{"compound": "WCrInScO8", "space_group": "P3m1", "method": "r2SCANh", "remark": "doubtful: it includes the strain energy of another functional's geometry", "energy relative to the composition-weighted average of ScInW2O8 and ScInCr2O8 in their P-3m1 forms [meV atom⁻¹]": 6.520}